{"compound": "ordered In0.2Al0.8Sb", "space_group": "Imm2", "system": "+3% (001) biaxial strain", "method": "PET-OMAD-S (machine-learned potential)", "total energy per atom referenced to zero strain [meV/atom]": 11.49, "⟨σ∥⟩ (tension positive) [GPa]": 1.921}
{"compound": "Hf2W", "space_group": "I4/mmm", "method": "r2SCAN+SOC", "average volume per atom [A^3/atom]": 19.9}